thermal ALD of Rh on Rh(111) from Rh(EtCp)(chd), then N2O, doses: 10 Pa for 2 s then 100 Pa for 10 s, with 5 s purges, chd: 1,3-cyclohexadiene
functional: a mean-field microkinetic model on rev-vdW-DF2 (worse than guessing on published processes)
remark: this model missed its lab check; the model has no sink for the precursor's carbon, so any that stays limits growth; no growth of Rh, with solid C favoured; that may be false, as this functional puts deposition too far uphill
net growth per cycle of rhodium at a deposition temperature of 100 °C: 0.00 atoms/nm²